transition-state theory on rev-vdW-DF2//r2SCAN+rVV10 predicts that the reaction AsH2* → AsH* + H* (decomposition of an adsorbed fragment; the group's H moves to a surface Si atom that is two bonds from its site, and its As atom bonds to a surface Si atom that is two bonds from its site) at the two atoms of one dimer (Si-AsH2 and Si-H) on otherwise bare Si(001)-(2×1) (surface supercell of 2.36 nm²) (remark: r2SCAN+rVV10 missed its lab check on barriers; a bare dimer is flat rather than buckled in some state; a spin crossing wasn't calculated) has a log10 of k in 1/s for the activated step at a temperature of 400 °C of 6.6, a log10 of k in 1/s for the activated step at a temperature of 600 °C of 8.0, a log10 of k in 1/s for the activated step at a temperature of 800 °C of 9.0 and a log10 of k in 1/s for the activated step at a temperature of 1000 °C of 9.6.
transition-state theory on r2SCAN+rVV10 predicts that the etch step (*O)2SiF(OH) + HF(g) + HF(g) → (*O)2SiF2 + HF(g) + H2O(g) (HF replacing OH, with a second HF as the proton's relay) on a-SiO<sub>2</sub> with 4.1 OH/nm² (initial bond lengths at one Si site: Si–F 1.59 Å, Si–O 1.59, 1.61, 1.63 Å, cell area 1.45 nm²) (remark: this method missed its lab check on barriers; one patch of a glass that a learned potential made; one site of one small amorphous model; the products lie above the transition state; the reference surface relaxed to a lower form; the surface is metastable, as it has a lower form) has a log10 of the rate constant (s⁻¹) from the adsorbed state at 25 °C of 2.2, a log10 of the rate constant (s⁻¹) from the adsorbed state at 250 °C of 6.2 and a log10 of the rate constant (s⁻¹) from the adsorbed state at 600 °C of 8.4.